formula  case  functional  remark  conduction band offset (PtS2's edge minus the polar layer's) [eV]  conduction band edge of PtS2 relative to the vacuum below the polar layer [eV]
vertical heterostructure of one PtS2 monolayer on one polar α-In2Se3-type Ga2Te3 monolayer  2×2 on √3×√3 cells, rotated by 30°, the polar layer strained to fit, the polar layer's dipole away from PtS2, which lies on its sixfold side  optB86b-vdW  not checked against measurements; rough, as the gap is nearly or fully closed  0.575  -3.785